BaCsBr₃ (No. 62) by r2SCAN => net magnetization 0.00 μB/atom